Computed values

formula	space group	theory	ΔHf [eV atom⁻¹]
ordered Ta₀.₅Nb₀.₅Mo	No. 12	HSE06	-0.09